| Formula | Symmetry | Theory | Highest phonon frequency at q = 0 for the cell used in the calculation [1/cm] |
|---|---|---|---|
| BaSrMgMoO6 | F-43m | r2SCAN+D3(BJ) | 817.5 |
| CdHgZn2Se4 | Cm | HSE06 | 204.8 |